- Rh₅CuZn₂B₂ (space group #127): DFT-r2SCAN free-carrier plasma frequency 4.59 eV, rms band velocity at the Fermi level 5.15 ×10⁵ m/s, ρλ 12.8 ×10⁻¹⁶ Ω m², minimum plasma frequency 2.50 eV, maximum plasma energy ħω_p 7.13 eV, resistivity × MFP along the best axis 5.59 ×10⁻¹⁶ Ω m²
- Hf₄PtAl (space group #97): DFT-r2SCAN free-carrier plasma frequency 2.65 eV, rms band velocity at the Fermi level 2.49 ×10⁵ m/s, ρλ 19.6 ×10⁻¹⁶ Ω m², minimum plasma frequency 1.80 eV, maximum plasma energy ħω_p 3.81 eV, resistivity × MFP along the best axis 10.5 ×10⁻¹⁶ Ω m²
- HfTiMnRh (space group #99): DFT-r2SCAN free-carrier plasma frequency 2.66 eV, rms band velocity at the Fermi level 4.72 ×10⁵ m/s, ρλ 34.7 ×10⁻¹⁶ Ω m², minimum plasma frequency 2.24 eV, maximum plasma energy ħω_p 2.85 eV, resistivity × MFP along the best axis 30.8 ×10⁻¹⁶ Ω m²
- Y₃Ag₄Zn₄ (space group #71): DFT-r2SCAN free-carrier plasma frequency 4.71 eV, rms band velocity at the Fermi level 5.32 ×10⁵ m/s, ρλ 12.7 ×10⁻¹⁶ Ω m², minimum plasma frequency 4.38 eV, maximum plasma energy ħω_p 4.91 eV, resistivity × MFP along the best axis 11.1 ×10⁻¹⁶ Ω m²
- Au₂Sb₃ (space group #166): r2SCAN+rVV10 free-carrier plasma frequency 7.04 eV, rms band velocity at the Fermi level 9.45 ×10⁵ m/s, ρλ 10.1 ×10⁻¹⁶ Ω m², minimum plasma frequency 6.32 eV, maximum plasma energy ħω_p 7.38 eV, resistivity × MFP along the best axis 9.28 ×10⁻¹⁶ Ω m²
- La₃Al₂Ge₄ (space group #12): DFT-r2SCAN free-carrier plasma frequency 3.05 eV, rms band velocity at the Fermi level 4.30 ×10⁵ m/s, ρλ 24.3 ×10⁻¹⁶ Ω m², minimum plasma frequency 2.64 eV, maximum plasma energy ħω_p 3.28 eV, resistivity × MFP along the best axis 21.9 ×10⁻¹⁶ Ω m²
- PrOs₂B₂ (space group #70): DFT-r2SCAN free-carrier plasma frequency 2.83 eV, rms band velocity at the Fermi level 3.61 ×10⁵ m/s, ρλ 24.5 ×10⁻¹⁶ Ω m², minimum plasma frequency 2.00 eV, maximum plasma energy ħω_p 3.19 eV, resistivity × MFP along the best axis 20.5 ×10⁻¹⁶ Ω m²
- Pd4Cu2Au3 (space group C2/m): DFT-r2SCAN free-carrier plasma frequency 5.57 eV, rms band velocity at the Fermi level 6.76 ×10⁵ m/s, ρλ 11.5 ×10⁻¹⁶ Ω m², minimum plasma frequency 4.84 eV, maximum plasma energy ħω_p 6.06 eV, resistivity × MFP along the best axis 9.26 ×10⁻¹⁶ Ω m²
- SrMgAuSn₂ (space group #119): DFT-r2SCAN free-carrier plasma frequency 4.36 eV, rms band velocity at the Fermi level 9.38 ×10⁵ m/s, ρλ 24.6 ×10⁻¹⁶ Ω m², minimum plasma frequency 4.02 eV, maximum plasma energy ħω_p 4.52 eV, resistivity × MFP along the best axis 23.3 ×10⁻¹⁶ Ω m²
- CaMgPtGa (space group C2/m): DFT-r2SCAN free-carrier plasma frequency 4.42 eV, rms band velocity at the Fermi level 5.81 ×10⁵ m/s, ρλ 15.5 ×10⁻¹⁶ Ω m², minimum plasma frequency 3.34 eV, maximum plasma energy ħω_p 5.12 eV, resistivity × MFP along the best axis 11.2 ×10⁻¹⁶ Ω m²
- Mg3Pt4Ga4 (space group Immm): DFT-r2SCAN free-carrier plasma frequency 4.70 eV, rms band velocity at the Fermi level 6.39 ×10⁵ m/s, ρλ 15.2 ×10⁻¹⁶ Ω m², minimum plasma frequency 4.68 eV, maximum plasma energy ħω_p 4.72 eV, resistivity × MFP along the best axis 13.7 ×10⁻¹⁶ Ω m²
- Fe₂Co₃Pt₃ (space group #47): DFT-r2SCAN free-carrier plasma frequency 5.64 eV, rms band velocity at the Fermi level 5.92 ×10⁵ m/s, ρλ 11.4 ×10⁻¹⁶ Ω m², minimum plasma frequency 5.37 eV, maximum plasma energy ħω_p 5.88 eV, resistivity × MFP along the best axis 9.75 ×10⁻¹⁶ Ω m²